Within hybrid DFT (HSE06), MnPt5 (space group Amm2) is found to have a density of states within about 0.4 eV of the Fermi energy of 0.711 states/eV per atom, a spin polarization around the Fermi energy of -31.93 % and a maximum site-projected spin moment of 4.402 Bohr magnetons. Within rVV10, SbBSe (space group R-3m) (+3% biaxial strain in the (0001) plane) is found to have a density of states within about 0.2 eV of the Fermi energy of 0.152 states/eV per atom, an energy difference ΔE with respect to the unstrained lattice of 16.29 meV atom⁻¹ and an average in-plane stress (tensile positive) of 4.101 GPa. Within DFT (PBEsol), Mg2CdHgSe4 (space group I-42m) (remark: without LO-TO splitting) is found to have a highest optical phonon frequency at Γ of 276 cm^-1. Within hybrid DFT (HSE06), NaAlSiO4 (space group C2) is found to have a calculated bandgap energy of 5.89 eV. Within rMS-RPBEl, tetragonal platinum sulfide (Pt₄S) (space group P4̄2₁c) is found to have a density of states within about 0.2 eV of the Fermi energy of 0.494 states/eV per atom. tetragonal Br₂Cl₄CsKMn (space group I4̄m2) was studied in PBEsol+SOC, where its maximum site-projected spin moment equals 2.925 Bohr magnetons and its highest atom-resolved orbital moment m_L in absolute value equals 0.005 Bohr magnetons. Within DFT (PBEsol), trigonal calcium tin sulfide (CaSn₂S₃) (space group P3̄m1) is found to have a calculated bandgap energy of 0.32 eV. tetragonal calcium bismuth tantalate (space group I4/mmm) was studied in DFT (PBEsol), where its energy at which optical absorption first reaches 10 per micrometre equals 3.552 eV, its R(589 nm) equals 20.73 %, its refractive index n (λ = 589 nm) equals 2.672, its extinction coefficient κ (λ = 589 nm) equals 0.000, its refractive index n (λ = 193 nm) equals 2.139 and its extinction coefficient κ (λ = 193 nm) equals 1.920. Cs5AuO2Te (space group P4/mmm) was studied in SevenNet-l3i5 (machine-learned potential), where its volume equals 40.5 Å³ per atom. monoclinic AuCu₃Sn₄ intermetallic (space group C2/m) (-0.8% (100) biaxial strain) was studied in DFT (LDA), where its density of states within about 0.2 eV of the Fermi energy equals 0.319 states/eV per atom. When Si (Fd-3m) is measured, the bulk modulus is 98 GPa (isothermal). Within DFT (r2SCAN), 2H-silicon is found to have a bulk modulus of 97 GPa. monoclinic As₂GeO₈Pb (space group C2/m) (keeping the BaGeAs₂O₈ lattice) was studied in AM05, where its calculated bandgap energy equals 2.97 eV. Measurements on ScP (Fm-3m) find a band gap of 1.1 eV (p to d gap). Within TM, hexagonal scandium phosphide (space group P6₃/mmc) is found to have a calculated bandgap energy of 0.00 eV. Within DFT (r2SCAN), orthorhombic aluminum tetraoxycarbide (space group Cmc2₁) (applied [010]–[100] shear of +4.5%) (remark: doubtful) is found to have a reciprocal of the direction-averaged inverse hole effective mass of 5.250 m_0. Within PET-OMAD-S (machine-learned potential), monoclinic AsBe₂P₃Si₂ (space group C2) (remark: without LO-TO splitting) is found to have a highest optical phonon frequency at Γ of 596 cm^-1. C2ClNO (space group P-1) was studied in HSE06+D3 (remark: doubtful), where its reciprocal of the direction-averaged inverse hole effective mass equals 5.156 m_0.